Relaxed structures from a DFT study of interstitial C near the interface of nitrided SiO2 on the polar faces of 4H-SiC

They can include metastable forms and reference structures, such as a clean host or a free molecule. Learned potentials proposed many of the starting structures, and made any amorphous part.

A periodic cell (C84H3N13O62Si122, charge +2), relaxed in r2SCAN:
284
Lattice="11.0972 0 0 -0.4268 11.089 0 -0.4669 -0.38 26.8402" pbc="T T T"
C 7.993 0.676 0.548
C 2.036 2.054 0.709
C 3.299 7.269 0.691
C 0.214 7.936 0.68
C 10.134 2.929 0.803
C 6.362 6.497 0.761
N 5.013 1.353 0.933
C 1.227 5.044 0.862
N 8.382 8.761 0.9
N 5.419 9.538 0.871
N 2.46 10.237 0.943
N 10.55 10.957 0.899
N 4.212 4.271 0.979
N 7.099 3.567 1.051
N 9.267 5.812 1.057
Si 1.586 0.316 1.35
Si 9.734 1.12 1.305
Si 5.037 7.833 1.278
Si 2.004 8.541 1.325
Si 10.06 9.279 1.298
Si 7.113 9.992 1.258
Si 6.687 1.854 1.365
Si 3.765 2.567 1.361
Si 0.772 3.319 1.423
Si 2.953 5.5 1.427
Si 8.077 7.066 1.424
Si 4.145 10.736 1.361
Si 8.793 4.11 1.45
Si 5.846 4.734 1.473
Si -0.129 6.24 1.469
C 1.586 0.367 3.246
C 9.692 1.119 3.215
C 4.999 7.759 3.199
C 1.999 8.483 3.226
C 10.134 9.226 3.212
C 7.137 10.012 3.19
C 6.717 1.834 3.259
C 3.722 2.577 3.26
C 0.755 3.321 3.293
C 8.842 4.072 3.318
C 5.864 4.818 3.326
C 2.89 5.549 3.296
C -0.109 6.274 3.323
C 7.984 7.041 3.296
C 4.15 10.717 3.252
Si 8.845 10.475 3.847
Si 6.281 0.118 3.886
Si 3.293 0.854 3.889
Si 0.308 1.591 3.881
Si 8.416 2.332 3.895
Si 5.431 3.066 3.906
Si 2.461 3.814 3.913
Si 10.562 4.546 3.926
Si 7.57 5.312 3.934
Si 4.586 6.055 3.913
Si 1.603 6.777 3.909
Si 9.705 7.528 3.909
Si 6.702 8.287 3.867
Si 3.716 8.993 3.864
Si 0.731 9.73 3.871
C 6.282 0.124 5.786
C 3.298 0.862 5.787
C 0.308 1.596 5.777
C 8.419 2.338 5.789
C 5.439 3.082 5.794
C 2.456 3.823 5.798
C 10.558 4.558 5.806
C 7.566 5.312 5.813
C 4.587 6.053 5.8
C 1.596 6.78 5.8
C 9.695 7.526 5.796
C 6.701 8.27 5.776
C 3.718 8.992 5.775
C 0.735 9.725 5.772
C 8.843 10.468 5.755
Si 1.589 0.359 6.397
Si 9.7 1.096 6.394
Si 6.716 1.845 6.418
Si 3.733 2.587 6.412
Si 0.746 3.321 6.407
Si 8.845 4.069 6.41
Si 5.859 4.812 6.425
Si 2.883 5.55 6.417
Si -0.117 6.291 6.412
Si 7.987 7.039 6.422
Si 5 7.774 6.421
Si 2.015 8.503 6.423
Si 10.126 9.248 6.411
Si 7.137 9.986 6.409
Si 4.147 10.717 6.414
C 1.589 0.36 8.28
C 9.695 1.099 8.274
C 6.711 1.857 8.309
C 3.738 2.599 8.292
C 0.741 3.331 8.289
C 8.833 4.084 8.284
C 5.853 4.816 8.314
C 2.882 5.557 8.296
C -0.129 6.304 8.291
C 7.986 7.04 8.315
C 4.997 7.772 8.314
C 2.01 8.507 8.323
C 10.124 9.255 8.307
C 7.132 9.989 8.303
C 4.144 10.722 8.312
Si -0.11 -0.114 8.94
Si 7.994 0.62 8.94
Si 5.004 1.358 8.945
Si 2.042 2.071 8.893
Si 10.103 2.828 8.871
Si 7.139 3.585 8.942
Si 1.173 5.087 8.895
Si 9.275 5.798 8.941
Si 8.419 8.765 8.947
Si 4.153 4.321 8.954
Si 6.28 6.54 8.951
Si 3.295 7.273 8.963
Si 0.298 8.015 8.959
Si 5.427 9.487 8.954
Si 2.437 10.228 8.961
C 10.085 2.836 10.721
C -0.108 -0.096 10.842
C 7.988 0.634 10.835
C 4.993 1.368 10.837
C 2.047 2.068 10.752
C 7.14 3.599 10.834
C 1.165 5.11 10.756
C 9.272 5.803 10.84
C 6.276 6.547 10.844
C 8.415 8.781 10.838
C 4.148 4.33 10.859
C 3.281 7.272 10.867
C 0.279 8.018 10.864
C 5.415 9.486 10.851
C 2.424 10.231 10.868
Si 0.729 3.34 11.163
Si 1.586 0.399 11.519
Si 9.706 1.148 11.452
Si 6.698 1.878 11.456
Si 3.702 2.606 11.477
Si 8.864 4.07 11.454
Si 5.863 4.827 11.494
Si 2.842 5.545 11.504
Si -0.124 6.281 11.506
Si 7.988 7.053 11.452
Si 4.984 7.756 11.509
Si 1.981 8.5 11.502
Si 10.116 9.286 11.492
Si 7.118 10.004 11.472
Si 4.138 10.732 11.477
C 0.735 3.331 12.886
C 9.726 1.174 13.345
C 6.685 1.889 13.318
C 7.999 7.062 13.311
C 3.69 2.617 13.377
C 8.905 4.053 13.365
C 5.907 4.836 13.4
C 2.826 5.507 13.433
C 4.97 7.727 13.424
C 1.969 8.49 13.377
C 10.112 9.318 13.394
C 7.11 10.012 13.353
C 4.138 10.718 13.36
C 1.592 0.42 13.497
C -0.125 6.255 13.451
Si 0.355 1.844 13.918
Si 8.404 2.366 13.945
Si 2.212 3.744 13.91
Si -0.373 4.39 13.925
Si 7.663 5.337 13.943
Si 3.683 8.991 13.945
Si 6.254 0.166 13.967
Si 3.332 0.894 14.023
Si 5.422 3.136 14.01
Si 9.676 7.591 13.976
Si 6.699 8.268 13.993
Si 8.801 10.56 13.969
Si 4.551 5.97 14.072
Si 1.568 6.743 14.102
Si 0.717 9.749 14.09
C 0.736 3.303 15.21
H 6.708 8.261 15.472
O 3.637 0.977 15.64
O 8.389 2.203 15.578
O 7.956 5.458 15.55
O 3.487 8.959 15.562
O 8.55 10.753 15.597
N 6.301 0.419 15.702
O 4.544 5.686 15.703
N 9.502 7.787 15.678
N 5.377 3.113 15.762
N 0.736 9.438 15.828
N 1.643 6.811 15.867
Si 7.921 0.769 16.221
Si 5.056 1.472 16.31
H 0.722 3.276 16.299
Si 2.138 8.454 16.316
Si 8.991 6.328 16.448
Si 5.011 4.508 16.75
O 10.368 5.455 16.691
Si -0.625 8.787 16.713
Si 0.621 6.264 17.182
O 6.122 5.197 17.713
O 0.039 7.694 17.724
O 7.902 0.905 17.794
O 3.913 3.939 17.834
O 8.226 6.786 17.762
O 2.602 8.444 17.836
O 9.744 9.695 17.83
O 4.899 1.52 17.918
Si 6.868 6.376 18.529
O 1.183 5.665 18.596
O 5.958 7.708 18.683
O 0.29 0.649 18.806
Si 3.991 2.597 18.759
O 2.509 2.008 18.973
Si 10.008 10.484 19.215
Si 7.618 0.415 19.305
O 6.023 10.372 19.337
Si 2.477 8.872 19.378
O 2.087 10.439 19.392
Si 1.719 0.753 19.57
Si 5.541 8.862 19.745
O 9.007 -0.215 19.79
O 7.421 5.836 19.939
O 10.142 6.224 20.05
Si 0.682 6.391 20.004
O 3.954 8.786 20.014
O 1.436 7.846 20.093
O 7.414 1.762 20.171
O 4.65 2.808 20.206
O -0.382 9.812 20.548
Si 8.812 5.556 20.721
O 8.906 3.935 20.887
O 6.253 8.473 21.14
O 1.393 0.882 21.167
Si 7.909 2.747 21.372
O 1.158 5.659 21.374
Si 5.116 2.598 21.733
Si 0.191 10.684 21.815
O 6.52 3.385 21.947
O 7.534 10.546 22.119
O 5.416 1.06 22.163
O 8.636 6.235 22.17
O 8.671 1.901 22.533
Si 6.619 9.275 22.476
O 3.914 3.068 22.695
O 10.504 0.046 22.76
O 1.246 9.918 22.785
Si 8.959 0.373 22.988
Si 1.244 5.767 22.974
O 5.31 9.803 23.256
Si 7.766 6.728 23.405
O 2.306 6.893 23.449
O 7.454 8.297 23.419
Si 5.266 0.227 23.541
O 1.757 4.34 23.506
O 6.355 5.914 23.458
O -0.136 6.119 23.726
O 3.712 0.196 23.908
Si 3.13 3.653 23.959
Si 1.996 10.363 24.153
O 8.615 0.006 24.552
O 4.159 4.749 24.585
Si 5.219 5.953 24.583
O 4.536 7.411 24.647
O 6.126 0.858 24.791
O 8.601 6.563 24.77
Si 2.922 7.537 24.783
O 2.451 9.047 24.958
O 1.476 0.161 25.111
O 2.653 2.571 25.07
Si 10.086 6.057 25.077
O -0.05 2.205 25.213
O 8.265 2.344 25.37
Si 7.595 0.845 25.5
O 9.933 4.49 25.492
Si 1.424 1.679 25.665
Si 9.718 2.919 25.819
O 6.996 4.804 25.941
O 2.55 6.671 26.121
O -0.31 7.138 26.115
C 6.157 5.648 26.2
H 0.797 4.677 26.611

A periodic cell (C84H3N13O62Si122), relaxed in r2SCAN:
284
Lattice="11.0972 0 0 -0.4268 11.089 0 -0.4669 -0.38 26.8402" pbc="T T T"
C 6.183 5.874 0.134
C 7.977 0.711 0.549
C 1.99 2.032 0.716
C 3.327 7.272 0.749
C 0.216 7.962 0.697
C 10.11 2.957 0.789
C 6.439 7.041 0.763
C 1.183 5.069 0.869
N 8.468 8.934 0.888
N 5.389 9.627 0.925
N 10.561 11.013 0.913
N 4.971 1.371 0.95
N 7.074 3.527 0.981
N 4.035 4.181 0.982
N 9.224 5.865 0.977
N 2.441 10.247 0.964
Si 9.721 1.156 1.314
Si 5.693 4.582 1.327
Si 8.13 7.249 1.325
Si 10.099 9.355 1.319
Si 7.113 10.052 1.267
Si 1.57 0.328 1.386
Si 6.665 1.861 1.369
Si 3.677 2.527 1.397
Si 0.741 3.336 1.424
Si 8.743 4.152 1.413
Si 2.902 5.501 1.448
Si 5.01 7.95 1.424
Si 2.002 8.545 1.352
Si 4.117 10.775 1.402
Si -0.18 6.264 1.463
C 9.668 1.151 3.217
C 5.813 4.851 3.207
C 7.973 7.102 3.232
C 10.132 9.265 3.229
C 7.119 10.049 3.198
C 1.568 0.388 3.274
C 6.686 1.855 3.257
C 3.68 2.582 3.286
C 0.725 3.344 3.292
C 8.806 4.107 3.277
C 2.855 5.569 3.308
C -0.139 6.302 3.315
C 4.955 7.824 3.29
C 1.979 8.507 3.251
C 4.116 10.747 3.289
Si 6.256 0.147 3.901
Si 3.268 0.875 3.93
Si 0.285 1.616 3.893
Si 8.385 2.369 3.884
Si 5.401 3.103 3.885
Si 2.43 3.835 3.925
Si 10.524 4.576 3.914
Si 7.526 5.362 3.854
Si 4.559 6.08 3.896
Si 1.57 6.797 3.918
Si 9.677 7.56 3.901
Si 6.691 8.321 3.874
Si 3.679 9.032 3.921
Si 0.714 9.751 3.898
Si 8.828 10.504 3.855
C 6.26 0.148 5.799
C 3.274 0.885 5.815
C 0.286 1.62 5.785
C 8.397 2.366 5.778
C 5.417 3.113 5.778
C 2.429 3.846 5.805
C 10.53 4.582 5.795
C 7.533 5.344 5.761
C 4.566 6.072 5.787
C 1.572 6.803 5.807
C 9.673 7.551 5.79
C 6.687 8.299 5.779
C 3.688 9.023 5.813
C 0.715 9.749 5.792
C 8.824 10.496 5.761
Si 1.565 0.383 6.413
Si 9.675 1.126 6.396
Si 6.692 1.876 6.413
Si 3.713 2.616 6.415
Si 0.717 3.349 6.41
Si 8.811 4.103 6.39
Si 5.839 4.84 6.411
Si 2.862 5.575 6.417
Si -0.145 6.316 6.41
Si 7.964 7.061 6.41
Si 4.982 7.795 6.42
Si 1.989 8.525 6.442
Si 10.103 9.271 6.416
Si 7.118 10.012 6.415
Si 4.126 10.744 6.437
C 1.571 0.378 8.291
C 9.677 1.118 8.276
C 6.694 1.877 8.305
C 3.724 2.618 8.294
C 0.723 3.351 8.291
C 8.813 4.104 8.27
C 5.84 4.835 8.304
C 2.868 5.575 8.297
C -0.146 6.321 8.289
C 7.97 7.054 8.307
C 4.983 7.788 8.313
C 1.992 8.522 8.336
C 10.107 9.272 8.31
C 7.117 10.006 8.308
C 4.129 10.741 8.327
Si -0.13 -0.093 8.939
Si 7.975 0.642 8.936
Si 4.988 1.381 8.945
Si 2.023 2.094 8.891
Si 10.08 2.853 8.866
Si 7.12 3.607 8.934
Si 4.137 4.341 8.948
Si 1.153 5.108 8.892
Si 9.256 5.816 8.932
Si 6.264 6.557 8.944
Si 8.401 8.782 8.942
Si 3.279 7.291 8.961
Si 0.279 8.033 8.958
Si 5.411 9.505 8.952
Si 2.418 10.248 8.964
C 10.077 2.848 10.717
C -0.119 -0.086 10.845
C 7.98 0.644 10.835
C 4.986 1.379 10.839
C 2.037 2.081 10.753
C 7.131 3.609 10.831
C 1.158 5.118 10.755
C 9.264 5.811 10.837
C 6.27 6.555 10.843
C 8.408 8.788 10.838
C 4.142 4.341 10.858
C 3.274 7.281 10.868
C 0.271 8.028 10.867
C 5.408 9.493 10.852
C 2.415 10.241 10.873
Si 0.724 3.346 11.157
Si 9.701 1.156 11.442
Si 6.694 1.884 11.446
Si 8.858 4.075 11.443
Si 7.984 7.057 11.444
Si 1.581 0.407 11.506
Si 3.698 2.613 11.466
Si 5.86 4.833 11.484
Si 2.84 5.551 11.493
Si -0.128 6.287 11.494
Si 4.981 7.76 11.499
Si 1.978 8.507 11.492
Si 10.111 9.291 11.483
Si 7.114 10.009 11.46
Si 4.135 10.738 11.465
C 0.729 3.338 12.882
C 9.721 1.18 13.343
C 6.681 1.893 13.316
C 7.997 7.067 13.311
C 7.11 10.017 13.347
C 3.684 2.621 13.375
C 8.897 4.058 13.365
C 5.902 4.84 13.402
C 2.823 5.511 13.431
C -0.13 6.262 13.45
C 4.967 7.73 13.422
C 1.967 8.496 13.376
C 10.111 9.322 13.395
C 4.136 10.722 13.354
C 1.587 0.426 13.497
Si 6.255 0.167 13.949
Si 0.354 1.848 13.907
Si 8.402 2.367 13.937
Si 2.209 3.745 13.896
Si -0.378 4.392 13.909
Si 7.662 5.34 13.935
Si 3.685 8.994 13.931
Si 3.33 0.896 14.005
Si 5.42 3.135 13.995
Si 9.676 7.593 13.967
Si 6.697 8.272 13.98
Si 8.803 10.562 13.955
Si 4.549 5.969 14.064
Si 1.568 6.744 14.083
Si 0.718 9.754 14.078
C 0.732 3.309 15.204
O 7.964 5.46 15.55
H 6.71 8.266 15.462
O 3.632 0.97 15.629
O 8.385 2.195 15.579
O 3.497 8.959 15.555
O 8.557 10.743 15.592
N 6.303 0.408 15.695
O 4.548 5.678 15.707
N 9.515 7.785 15.682
N 5.376 3.102 15.757
N 0.747 9.439 15.827
N 1.648 6.809 15.859
Si 7.923 0.755 16.207
Si 5.054 1.458 16.288
H 0.718 3.283 16.293
Si 2.148 8.45 16.297
Si 9.002 6.326 16.442
Si 5.011 4.491 16.74
O 10.376 5.452 16.71
Si -0.604 8.781 16.711
Si 0.638 6.26 17.174
O 6.125 5.169 17.719
O 0.055 7.686 17.729
O 7.924 0.861 17.788
O 3.92 3.914 17.838
O 8.232 6.774 17.762
O 2.62 8.432 17.821
O 9.793 9.698 17.846
O 4.89 1.484 17.9
Si 6.886 6.34 18.53
O 1.23 5.659 18.582
Si 4.005 2.566 18.749
O 5.97 7.665 18.712
O 0.289 0.654 18.891
O 2.523 1.989 19.027
Si 7.64 0.371 19.294
O 6.037 10.335 19.338
Si 10.029 10.455 19.25
Si 2.491 8.853 19.36
O 2.091 10.418 19.382
Si 1.737 0.728 19.62
O 9.01 -0.281 19.806
Si 5.553 8.831 19.759
O 7.462 5.787 19.931
O 10.193 6.143 20.02
Si 0.728 6.361 20
O 3.963 8.77 20.011
O 1.453 7.832 20.082
O 7.449 1.719 20.162
O 4.71 2.757 20.178
O -0.363 9.776 20.585
Si 8.856 5.51 20.71
O 8.916 3.89 20.913
O 1.449 0.81 21.228
O 6.249 8.444 21.16
Si 7.93 2.686 21.381
O 1.219 5.67 21.386
Si 5.132 2.497 21.708
Si 0.231 10.614 21.869
O 6.529 3.288 21.966
O 5.459 0.955 22.117
O 8.736 6.242 22.136
O 7.587 10.453 22.171
O 8.707 1.829 22.52
Si 6.641 9.2 22.516
O 3.884 2.912 22.633
O 10.541 -0.016 22.809
O 1.274 9.823 22.833
Si 8.992 0.314 23.027
Si 1.345 5.746 22.993
O 5.345 9.743 23.31
O 6.477 5.72 23.356
Si 7.826 6.629 23.387
O 7.441 8.181 23.437
Si 5.297 0.178 23.532
O 1.799 4.279 23.471
O 2.476 6.798 23.477
O -0.018 6.138 23.758
O 3.734 0.171 23.859
Si 3.142 3.525 23.919
Si 2.087 10.266 24.177
O 4.243 4.547 24.518
O 8.626 0 24.59
Si 5.421 5.638 24.56
O 8.662 6.464 24.742
O 4.742 7.112 24.717
O 6.141 0.861 24.759
Si 3.146 7.419 24.807
O 2.726 8.97 24.892
O 2.621 2.464 25.025
Si 10.16 6.032 25.087
O 1.552 0.037 25.157
O -0.068 2.075 25.21
O 8.269 2.364 25.337
O 10.033 4.439 25.435
Si 7.595 0.866 25.513
Si 1.417 1.576 25.675
Si 9.743 2.889 25.806
O 6.38 5.2 25.833
O -0.297 7.149 26.123
O 2.636 6.674 26.163
H 0.781 4.69 26.621

A periodic cell (C84H3N13O62Si122, charge +1, net moment 1 μB), relaxed in r2SCAN:
284
Lattice="11.0972 0 0 -0.4268 11.089 0 -0.4669 -0.38 26.8402" pbc="T T T"
C 7.992 0.707 0.568
C 2.043 2.07 0.71
C 3.346 7.29 0.726
C 0.202 7.95 0.674
C 10.137 2.943 0.824
N 5.018 1.388 0.939
C 1.231 5.072 0.873
C 6.345 6.576 0.91
N 8.391 8.804 0.919
N 5.42 9.576 0.906
N 2.466 10.261 0.946
N 10.557 10.984 0.913
N 7.107 3.623 0.999
N 4.212 4.301 0.978
N 9.242 5.847 1.027
Si 9.739 1.143 1.337
Si 2.01 8.559 1.317
Si 10.07 9.309 1.318
Si 7.119 10.031 1.296
Si 1.592 0.338 1.376
Si 6.692 1.905 1.377
Si 3.767 2.595 1.375
Si 0.778 3.341 1.437
Si 5.017 7.923 1.415
Si 4.144 10.778 1.389
Si 8.792 4.142 1.465
Si 5.845 4.747 1.49
Si 2.956 5.526 1.454
Si -0.142 6.261 1.479
Si 8.113 7.131 1.488
C 9.695 1.143 3.233
C 2.006 8.503 3.225
C 10.141 9.25 3.226
C 7.142 10.041 3.214
C 1.592 0.391 3.26
C 6.722 1.869 3.262
C 3.724 2.606 3.268
C 0.76 3.345 3.302
C 8.845 4.1 3.321
C 5.867 4.843 3.333
C 2.897 5.574 3.313
C -0.106 6.299 3.327
C 7.995 7.074 3.325
C 5.002 7.8 3.274
C 4.152 10.748 3.27
Si 6.287 0.154 3.907
Si 3.297 0.885 3.913
Si 0.313 1.616 3.903
Si 8.42 2.362 3.915
Si 5.435 3.095 3.927
Si 2.464 3.838 3.934
Si 10.564 4.571 3.943
Si 4.589 6.074 3.947
Si 1.604 6.798 3.925
Si 9.716 7.553 3.94
Si 6.716 8.321 3.916
Si 3.708 9.03 3.905
Si 0.738 9.75 3.887
Si 8.854 10.5 3.874
Si 7.573 5.336 3.958
C 6.288 0.148 5.801
C 3.302 0.886 5.801
C 0.313 1.617 5.79
C 8.424 2.361 5.801
C 5.444 3.103 5.807
C 2.46 3.844 5.811
C 10.562 4.579 5.816
C 7.57 5.335 5.826
C 4.592 6.073 5.819
C 1.6 6.802 5.811
C 9.704 7.547 5.815
C 6.71 8.295 5.804
C 3.717 9.018 5.799
C 0.741 9.746 5.782
C 8.85 10.489 5.773
Si 1.593 0.381 6.415
Si 9.704 1.12 6.415
Si 6.72 1.87 6.439
Si 3.738 2.611 6.432
Si 0.748 3.344 6.427
Si 8.848 4.093 6.43
Si 5.864 4.832 6.448
Si 2.885 5.572 6.438
Si -0.113 6.312 6.433
Si 7.994 7.059 6.447
Si 5.004 7.796 6.445
Si 2.016 8.524 6.445
Si 10.132 9.27 6.433
Si 7.143 10.012 6.434
Si 4.151 10.743 6.437
C 1.595 0.374 8.291
C 9.702 1.114 8.289
C 6.719 1.872 8.322
C 3.744 2.613 8.304
C 0.747 3.345 8.303
C 8.841 4.098 8.296
C 5.861 4.83 8.328
C 2.888 5.571 8.31
C -0.121 6.317 8.304
C 7.995 7.054 8.331
C 5.004 7.787 8.328
C 2.016 8.52 8.336
C 10.132 9.27 8.32
C 7.14 10.005 8.32
C 4.151 10.737 8.326
Si 2.045 2.088 8.905
Si 10.106 2.846 8.887
Si 1.175 5.103 8.91
Si -0.105 -0.096 8.953
Si 8 0.639 8.955
Si 5.009 1.376 8.957
Si 7.144 3.602 8.956
Si 4.155 4.336 8.966
Si 9.281 5.813 8.954
Si 6.284 6.556 8.965
Si 3.298 7.289 8.975
Si 0.303 8.031 8.971
Si 8.425 8.782 8.96
Si 5.433 9.505 8.966
Si 2.441 10.245 8.971
C 10.097 2.843 10.734
C 8.001 0.641 10.848
C 5.005 1.375 10.847
C 2.054 2.077 10.762
C 7.151 3.606 10.846
C 1.175 5.114 10.767
C 8.427 8.786 10.85
C -0.099 -0.089 10.855
C 4.158 4.337 10.868
C 9.283 5.808 10.851
C 6.286 6.553 10.855
C 3.291 7.279 10.877
C 0.29 8.026 10.876
C 5.427 9.492 10.861
C 2.434 10.239 10.877
Si 0.743 3.342 11.173
Si 1.599 0.403 11.518
Si 9.721 1.151 11.46
Si 6.712 1.881 11.459
Si 3.715 2.609 11.476
Si 8.877 4.071 11.461
Si 5.876 4.829 11.495
Si 2.856 5.548 11.504
Si -0.11 6.284 11.507
Si 8.001 7.055 11.457
Si 4.997 7.759 11.511
Si 1.996 8.506 11.503
Si 10.13 9.289 11.497
Si 7.133 10.006 11.473
Si 4.152 10.734 11.475
C 0.743 3.335 12.896
C 6.697 1.889 13.324
C 8.008 7.064 13.32
C 9.736 1.177 13.358
C 3.699 2.618 13.381
C 8.912 4.057 13.38
C 5.913 4.837 13.407
C 2.835 5.51 13.435
C 4.979 7.729 13.431
C 1.979 8.496 13.384
C 10.123 9.319 13.405
C 7.125 10.013 13.358
C 4.149 10.718 13.359
C 1.6 0.422 13.503
C -0.118 6.26 13.457
Si 0.37 1.846 13.921
Si 2.225 3.743 13.907
Si -0.363 4.391 13.924
Si 7.669 5.337 13.943
Si 3.696 8.992 13.942
Si 6.269 0.162 13.954
Si 3.341 0.892 14.006
Si 8.416 2.365 13.95
Si 5.433 3.131 14
Si 9.687 7.59 13.976
Si 6.709 8.269 13.991
Si 8.816 10.56 13.971
Si 4.559 5.968 14.066
Si 1.58 6.743 14.085
Si 0.729 9.751 14.088
C 0.751 3.309 15.217
H 6.72 8.264 15.472
O 3.638 0.964 15.628
O 8.393 2.195 15.591
O 7.945 5.461 15.56
O 3.501 8.955 15.566
O 8.565 10.744 15.609
N 6.313 0.402 15.696
O 4.544 5.673 15.705
N 9.51 7.785 15.688
N 5.386 3.096 15.76
N 0.749 9.436 15.838
N 1.649 6.806 15.857
Si 7.927 0.757 16.217
Si 5.062 1.449 16.28
H 0.739 3.283 16.306
Si 2.15 8.445 16.305
Si 8.983 6.331 16.448
Si 5.004 4.486 16.735
O 10.358 5.453 16.701
Si -0.609 8.778 16.716
Si 0.627 6.253 17.154
O 6.096 5.181 17.726
O 0.053 7.678 17.728
O 7.9 0.876 17.8
O 3.905 3.901 17.821
O 8.204 6.784 17.762
O 2.622 8.42 17.83
O 4.882 1.463 17.887
O 9.768 9.676 17.854
Si 6.849 6.363 18.523
O 1.211 5.645 18.563
Si 3.98 2.543 18.712
O 5.939 7.691 18.718
O 0.252 0.651 18.869
O 2.494 1.978 18.98
Si 9.993 10.457 19.244
Si 7.607 0.385 19.302
Si 2.464 8.846 19.363
O 2.052 10.409 19.376
O 6.001 10.353 19.359
Si 1.705 0.728 19.587
O 8.978 -0.273 19.807
Si 5.518 8.847 19.773
O 7.404 5.816 19.937
O 10.132 6.135 19.94
Si 0.667 6.366 19.949
O 3.929 8.775 20.04
O 4.694 2.707 20.14
O 1.418 7.822 20.077
O 7.409 1.726 20.186
O -0.399 9.791 20.589
Si 8.811 5.535 20.678
O 8.821 3.924 20.956
O 1.422 0.837 21.196
O 6.221 8.464 21.18
O 1.092 5.656 21.348
Si 7.847 2.705 21.408
Si 5.053 2.42 21.672
Si 0.197 10.657 21.848
O 6.416 3.256 21.996
O 5.417 0.902 22.132
O 8.76 6.32 22.088
O 7.567 10.484 22.175
O 3.708 2.751 22.509
Si 6.636 9.226 22.524
O 8.636 1.869 22.559
O 10.518 0.054 22.792
O 1.239 9.873 22.823
Si 1.16 5.69 22.948
Si 8.967 0.353 23.027
O 6.429 5.806 23.119
Si 7.812 6.665 23.314
O 1.617 4.201 23.367
O 7.465 8.217 23.447
O 5.356 9.736 23.364
O 2.243 6.76 23.485
Si 5.283 0.162 23.568
Si 2.988 3.468 23.743
O -0.192 6.065 23.733
O 3.73 0.136 23.937
O 4.103 4.593 24.115
Si 5.202 5.723 24.118
Si 2.025 10.288 24.182
O 4.577 7.184 24.362
O 8.625 0.012 24.595
O 8.514 6.351 24.73
Si 2.999 7.423 24.732
O 6.134 0.864 24.782
O 2.558 8.947 24.911
O 2.591 2.51 24.985
Si 10.045 6 25.096
O 1.51 0.073 25.162
O -0.083 2.1 25.225
O 8.246 2.365 25.385
Si 7.59 0.856 25.526
O 9.979 4.435 25.518
O 5.962 5.254 25.583
Si 1.409 1.613 25.673
Si 9.724 2.875 25.846
O 2.784 6.631 26.14
O -0.369 7.129 26.097
C 6.023 6.209 26.387
H 0.81 4.698 26.623
